Computed values

ScInS₃, yttrium-for-scandium substitution in a sheet, substituted fraction x = 1/4 by HSE06 hybrid DFT (remark: doubtful) -> ionization potential 7.12 eV